clean Cu(110), tricarbonyl(trimethylenemethane)ruthenium adsorbed, 1.08 nm² periodic slab model by r2SCAN+rVV10 (remark: the adsorbed molecule has a nearly broken bond) => d(C_ads–Cu_surf), shortest 2.01 Å, d(Ru_ads–Cu_surf), shortest 2.57 Å, maximum Ru-C bond elongation upon adsorption 61 %, Bader charge of the adsorbate -0.92 e